First-principles data

compound  symmetry  system  method  distance between the Al-Al neighbours that the load stretches most (at 10% biaxial strain) [Å]  distance between the Al-Al neighbours that the load stretches most (at 12% biaxial strain) [Å]
aluminum (Al)  Fm3̄m, no. 225  (110) biaxial tension, equal in-plane strains, zero out-of-plane normal stress  r2SCAN meta-GGA  3.102  3.158